- amorphous InZnO_x (In/Zn = 1/1), In atom (neighbours O at 2.15, 2.20, 2.21, 2.22, 2.36 and 2.39 Å; nearest metal In at 3.23 Å), defect-free quenched configuration #1: r2SCAN meta-GGA (remark: not checked against measurements; a learned potential made the glass) initial-state indium 1s core-electron binding energy minus its mean value in the film without defects 0.45 eV
- amorphous In-Ga-Zn oxide (In:Ga:Zn = 5:1:3), In atom (with a share of the trapped electrons; neighbours O at 2.12, 2.33 and 2.40 Å; H at 2.43 Å; nearest metal In at 2.84 Å; 1.89 Å from the defect) at an O vacancy holding one H (charge -1; as H on metal; the missing O was bonded to 3 In and 1 Zn; nearest metals In at 1.9 Å, Zn at 2.3 Å, In at 2.3 Å, In at 2.5 Å and In at 3.7 Å): r2SCAN meta-GGA (remark: not checked against measurements; a learned potential made the glass; it may ionize in a larger cell; metals trap two of the electrons, and in HSE06 such forms are almost never as stable as charge +1; without the cell's charged background, about 0.2 eV higher per unit of positive charge; with the core hole its sign may differ) initial-state indium 1s core-electron binding energy minus its mean value in the film without defects 0.43 eV, initial-state In 1s core-level shift (CLS) from the same atom's binding energy in the pristine structure 0.51 eV
- InGaZnO4 in the amorphous phase, In atom (bonded to 5 O and 1 H; to 5 O without the defect; 2.17 Å from the defect) at an O vacancy holding two H (charge 0; as two H on metals; the missing O was bonded to 1 In, 1 Ga and 1 Zn; nearest metals Ga at 1.9 Å, Zn at 2.3 Å, In at 2.5 Å, Ga at 2.8 Å and Ga at 3.1 Å): r2SCAN meta-GGA (remark: not checked against measurements; a learned potential made the glass; includes a lasting rearrangement of the glass; with the core hole its sign may differ) initial-state indium 1s core-electron binding energy minus its mean value in the film without defects -0.34 eV, initial-state In 1s core-level shift (CLS) from the same atom's binding energy in the pristine structure -0.11 eV
- amorphous In-Ga-Zn-O (In:Ga:Zn = 2:2:1), In atom (with a share of the trapped electrons; neighbours O at 2.11, 2.13 and 2.18 Å; nearest metal In at 2.87 Å; 6.32 Å from the defect) at interstitial H (charge -1; as a hydroxyl; nearest metals Ga at 2.6 Å, In at 2.6 Å, Ga at 2.6 Å, In at 2.7 Å and Ga at 3.1 Å): r2SCAN meta-GGA (remark: not checked against measurements; a learned potential made the glass; it may ionize in a larger cell; metals trap two of the electrons, and in HSE06 such forms are almost never as stable as charge +1; without the cell's charged background, about 0.2 eV higher per unit of positive charge; with the core hole its sign may differ) initial-state indium 1s core-electron binding energy minus its mean value in the film without defects 0.03 eV, initial-state In 1s core-level shift (CLS) from the same atom's binding energy in the pristine structure -0.28 eV
- amorphous In-Ga-Zn-O (In:Ga:Zn = 2:1:2), In atom (neighbours O at 2.12, 2.14, 2.20 and 2.38 Å; H at 1.74 Å; nearest metal Zn at 3.10 Å; 1.74 Å from the defect) at an O vacancy holding one H (charge -1; as H on metal; the missing O was bonded to 3 In; nearest metals In at 2.1 Å, In at 2.1 Å, In at 2.2 Å, Ga at 3.3 Å and In at 3.3 Å): r2SCAN meta-GGA (remark: not checked against measurements; a learned potential made the glass; metals trap two of the electrons, and in HSE06 such forms are almost never as stable as charge +1; without the cell's charged background, about 0.2 eV higher per unit of positive charge; with the core hole its sign may differ) initial-state indium 1s core-electron binding energy minus its mean value in the film without defects 0.11 eV, initial-state In 1s core-level shift (CLS) from the same atom's binding energy in the pristine structure 0.05 eV
- amorphous In-Ga-Zn-O (In:Ga:Zn = 3:1:1), In atom (bonded to 6 O; 3.37 Å from the defect) at an O vacancy (charge +2; the missing O was bonded to 1 In and 2 Ga; nearest metals Ga at 2.0 Å, In at 2.1 Å, Ga at 2.3 Å, Zn at 2.7 Å and In at 3.4 Å): r2SCAN meta-GGA (remark: not checked against measurements; a learned potential made the glass; without the cell's charged background, about 0.2 eV higher per unit of positive charge; with the core hole its sign may differ) initial-state indium 1s core-electron binding energy minus its mean value in the film without defects 0.00 eV, initial-state In 1s core-level shift (CLS) from the same atom's binding energy in the pristine structure -0.03 eV
- amorphous In-Ga-Zn oxide (In:Ga:Zn = 3:1:2), In atom (bonded to 5 O; 2.85 Å from the defect) at interstitial H (charge +1; as a hydroxyl; nearest metals Zn at 2.3 Å, Zn at 2.4 Å, In at 2.6 Å, In at 2.6 Å and In at 2.8 Å): r2SCAN meta-GGA (remark: not checked against measurements; a learned potential made the glass; without the cell's charged background, about 0.2 eV higher per unit of positive charge; with the core hole its sign may differ) initial-state indium 1s core-electron binding energy minus its mean value in the film without defects 0.24 eV, initial-state In 1s core-level shift (CLS) from the same atom's binding energy in the pristine structure 0.14 eV
- amorphous InGaO_x (In/Ga = 1/1), In atom (bonded to 5 O; to 6 O without the defect; 2.29 Å from the defect) at an O vacancy (charge +2; the missing O was bonded to 1 In and 2 Ga; nearest metals Ga at 1.8 Å, In at 2.3 Å, Ga at 2.7 Å, Ga at 2.8 Å and In at 3.2 Å): r2SCAN meta-GGA (remark: not checked against measurements; a learned potential made the glass; includes a lasting rearrangement of the glass; without the cell's charged background, about 0.2 eV higher per unit of positive charge; with the core hole its sign may differ) initial-state indium 1s core-electron binding energy minus its mean value in the film without defects 0.02 eV, initial-state In 1s core-level shift (CLS) from the same atom's binding energy in the pristine structure 0.11 eV
- amorphous InZnO_x (In/Zn = 1/2), In atom (bonded to 5 O; 3.22 Å from the defect) at an O vacancy holding two H (charge 0; as two H on metals; the missing O was bonded to 4 In; nearest metals In at 2.3 Å, In at 2.6 Å, In at 2.6 Å, In at 2.8 Å and Zn at 3.0 Å): r2SCAN meta-GGA (remark: not checked against measurements; a learned potential made the glass; with the core hole its sign may differ) initial-state indium 1s core-electron binding energy minus its mean value in the film without defects 0.60 eV, initial-state In 1s core-level shift (CLS) from the same atom's binding energy in the pristine structure 0.05 eV
- amorphous In-Ga-Zn-O (In:Ga:Zn = 2:1:3), In atom (with a share of the trapped electrons; neighbours O at 2.10, 2.17 and 2.28 Å; nearest metal Ga at 2.66 Å; 1.72 Å from the defect) at an O vacancy holding one H (charge -1; as H on metal; the missing O was bonded to 1 In, 2 Ga and 1 Zn; nearest metals Ga at 1.3 Å, In at 1.7 Å, Zn at 2.7 Å, Ga at 3.1 Å and Zn at 3.3 Å): r2SCAN meta-GGA (remark: not checked against measurements; a learned potential made the glass; metals trap two of the electrons, and in HSE06 such forms are almost never as stable as charge +1; without the cell's charged background, about 0.2 eV higher per unit of positive charge; with the core hole its sign may differ) initial-state indium 1s core-electron binding energy minus its mean value in the film without defects 0.33 eV, initial-state In 1s core-level shift (CLS) from the same atom's binding energy in the pristine structure -0.07 eV
- amorphous In-Ga-Zn-O (In:Ga:Zn = 10:1:1), In atom (bonded to 4 O; 3.06 Å from the defect) at an O vacancy (charge 0; the missing O was bonded to 3 In; nearest metals In at 1.8 Å, In at 2.3 Å, In at 2.3 Å, In at 3.1 Å and In at 3.6 Å): r2SCAN meta-GGA (remark: not checked against measurements; a learned potential made the glass; it may ionize in a larger cell; with the core hole its sign may differ) initial-state indium 1s core-electron binding energy minus its mean value in the film without defects 0.53 eV, initial-state In 1s core-level shift (CLS) from the same atom's binding energy in the pristine structure -0.10 eV
- amorphous InGaO_x (In/Ga = 1/5), In atom (bonded to 5 O; 3.73 Å from the defect) at an O vacancy (charge +2; the missing O was bonded to 1 In and 3 Ga; nearest metals In at 2.0 Å, Ga at 2.2 Å, Ga at 2.4 Å, Ga at 2.8 Å and Ga at 3.3 Å): r2SCAN meta-GGA (remark: not checked against measurements; a learned potential made the glass; includes a lasting rearrangement of the glass; without the cell's charged background, about 0.2 eV higher per unit of positive charge; with the core hole its sign may differ) initial-state indium 1s core-electron binding energy minus its mean value in the film without defects 0.62 eV, initial-state In 1s core-level shift (CLS) from the same atom's binding energy in the pristine structure 0.20 eV
- amorphous In-Ga-Zn-O (In:Ga:Zn = 2:1:1), In atom (bonded to 6 O; 2.56 Å from the defect) at interstitial H (charge +1; as a hydroxyl; nearest metals Ga at 2.4 Å, In at 2.5 Å, Zn at 2.6 Å, In at 2.6 Å and Zn at 3.0 Å): r2SCAN meta-GGA (remark: not checked against measurements; a learned potential made the glass; without the cell's charged background, about 0.2 eV higher per unit of positive charge; with the core hole its sign may differ) initial-state indium 1s core-electron binding energy minus its mean value in the film without defects 0.13 eV, initial-state In 1s core-level shift (CLS) from the same atom's binding energy in the pristine structure 0.07 eV
- amorphous In-Ga-Zn-O (In:Ga:Zn = 5:1:6), In atom (bonded to 6 O; 3.75 Å from the defect) at an O vacancy holding two H (charge 0; as two H on metals; the missing O was bonded to 2 In and 1 Ga; nearest metals Ga at 1.8 Å, In at 2.1 Å, Zn at 3.0 Å, In at 3.2 Å and Zn at 3.4 Å): r2SCAN meta-GGA (remark: not checked against measurements; a learned potential made the glass; includes a lasting rearrangement of the glass; with the core hole its sign may differ) initial-state indium 1s core-electron binding energy minus its mean value in the film without defects -0.21 eV, initial-state In 1s core-level shift (CLS) from the same atom's binding energy in the pristine structure -0.42 eV
- amorphous In-Ga-Zn oxide (In:Ga:Zn = 1:1:2), In atom (bonded to 5 O; 3.95 Å from the defect) at interstitial H (charge -1; as H on metal; nearest metals Zn at 1.7 Å, Zn at 1.7 Å, Zn at 2.7 Å, In at 2.9 Å and Zn at 3.0 Å): r2SCAN meta-GGA (remark: not checked against measurements; a learned potential made the glass; usually not the lowest form at this charge; without the cell's charged background, about 0.2 eV higher per unit of positive charge; with the core hole its sign may differ) initial-state indium 1s core-electron binding energy minus its mean value in the film without defects 0.55 eV, initial-state In 1s core-level shift (CLS) from the same atom's binding energy in the pristine structure 0.06 eV
- amorphous In-Ga-Zn-O (In:Ga:Zn = 1:3:2), In atom (bonded to 4 O and 1 H; to 5 O without the defect; 2.22 Å from the defect) at an O vacancy holding one H (charge +1; as H on metal; the missing O was bonded to 2 In and 1 Ga; nearest metals Ga at 1.8 Å, In at 2.1 Å, In at 2.2 Å, Ga at 3.1 Å and Ga at 3.2 Å): r2SCAN meta-GGA (remark: not checked against measurements; a learned potential made the glass; without the cell's charged background, about 0.2 eV higher per unit of positive charge; with the core hole its sign may differ) initial-state indium 1s core-electron binding energy minus its mean value in the film without defects 0.62 eV, initial-state In 1s core-level shift (CLS) from the same atom's binding energy in the pristine structure 0.70 eV
- amorphous InZnO_x (In/Zn = 5/1), In atom (bonded to 6 O; 3.21 Å from the defect) at interstitial H (charge -1; as H on metal; nearest metals In at 1.9 Å, In at 2.3 Å, Zn at 2.6 Å, Zn at 2.9 Å and In at 3.2 Å): r2SCAN meta-GGA (remark: not checked against measurements; a learned potential made the glass; usually not the lowest form at this charge; without the cell's charged background, about 0.2 eV higher per unit of positive charge; with the core hole its sign may differ) initial-state indium 1s core-electron binding energy minus its mean value in the film without defects 0.17 eV, initial-state In 1s core-level shift (CLS) from the same atom's binding energy in the pristine structure 0.24 eV
- amorphous InGaO_x (In/Ga = 3/1), In atom (bonded to 5 O and 1 H; to 6 O without the defect; 2.36 Å from the defect) at an O vacancy holding one H (charge -1; as H on metal; the missing O was bonded to 3 In and 1 Ga; nearest metals Ga at 1.3 Å, In at 1.7 Å, In at 2.6 Å, In at 2.6 Å and In at 3.7 Å): r2SCAN meta-GGA (remark: not checked against measurements; a learned potential made the glass; metals trap two of the electrons, and in HSE06 such forms are almost never as stable as charge +1; without the cell's charged background, about 0.2 eV higher per unit of positive charge; with the core hole its sign may differ) initial-state indium 1s core-electron binding energy minus its mean value in the film without defects -0.02 eV, initial-state In 1s core-level shift (CLS) from the same atom's binding energy in the pristine structure 0.26 eV
- amorphous In-Ga-Zn oxide (In:Ga:Zn = 4:2:3), In atom (bonded to 5 O; to 6 O without the defect; 2.49 Å from the defect) at an O vacancy (charge 0; the missing O was bonded to 2 In, 1 Ga and 1 Zn; nearest metals In at 1.7 Å, Zn at 1.9 Å, In at 2.5 Å, Ga at 2.6 Å and Zn at 3.5 Å): r2SCAN meta-GGA (remark: not checked against measurements; a learned potential made the glass; it may ionize in a larger cell; with the core hole its sign may differ) initial-state indium 1s core-electron binding energy minus its mean value in the film without defects 0.49 eV, initial-state In 1s core-level shift (CLS) from the same atom's binding energy in the pristine structure 0.12 eV
- In2O3 in the amorphous phase, In atom (bonded to 6 O; 2.72 Å from the defect) (the lower in shift of 2 such) at interstitial H (charge +1; as a hydroxyl; nearest metals In at 2.7 Å, In at 2.7 Å, In at 2.7 Å, In at 2.8 Å and In at 2.9 Å): r2SCAN meta-GGA (remark: not checked against measurements; a learned potential made the glass; without the cell's charged background, about 0.2 eV higher per unit of positive charge; with the core hole its sign may differ) initial-state indium 1s core-electron binding energy minus its mean value in the film without defects -0.61 eV, initial-state In 1s core-level shift (CLS) from the same atom's binding energy in the pristine structure 0.00 eV
- amorphous In-Ga-Zn-O (In:Ga:Zn = 1:4:1), In atom (bonded to 5 O; 3.18 Å from the defect) at interstitial H (charge -1; as H on metal; nearest metals Ga at 1.6 Å, Ga at 2.9 Å, Ga at 3.1 Å, In at 3.2 Å and In at 3.2 Å): r2SCAN meta-GGA (remark: not checked against measurements; a learned potential made the glass; usually not the lowest form at this charge; includes a lasting rearrangement of the glass; without the cell's charged background, about 0.2 eV higher per unit of positive charge; with the core hole its sign may differ) initial-state indium 1s core-electron binding energy minus its mean value in the film without defects 0.34 eV, initial-state In 1s core-level shift (CLS) from the same atom's binding energy in the pristine structure 0.12 eV
- amorphous InGaO_x (In/Ga = 2/1), In atom (bonded to 5 O; 2.75 Å from the defect) at interstitial H (charge -1; as a hydroxyl; nearest metals Ga at 2.4 Å, In at 2.7 Å, In at 2.8 Å, In at 2.8 Å and In at 3.2 Å): r2SCAN meta-GGA (remark: not checked against measurements; a learned potential made the glass; it may ionize in a larger cell; metals trap two of the electrons, and in HSE06 such forms are almost never as stable as charge +1; without the cell's charged background, about 0.2 eV higher per unit of positive charge; with the core hole its sign may differ) initial-state indium 1s core-electron binding energy minus its mean value in the film without defects 0.16 eV, initial-state In 1s core-level shift (CLS) from the same atom's binding energy in the pristine structure 0.08 eV
- amorphous InZnO_x (In/Zn = 1/5), In atom (bonded to 5 O; 3.20 Å from the defect) at interstitial H (charge -1; as H on metal; nearest metals Zn at 1.6 Å, Zn at 1.7 Å, Zn at 2.7 Å, Zn at 2.8 Å and In at 2.8 Å): r2SCAN meta-GGA (remark: not checked against measurements; a learned potential made the glass; usually not the lowest form at this charge; without the cell's charged background, about 0.2 eV higher per unit of positive charge; with the core hole its sign may differ) initial-state indium 1s core-electron binding energy minus its mean value in the film without defects 0.14 eV, initial-state In 1s core-level shift (CLS) from the same atom's binding energy in the pristine structure -0.32 eV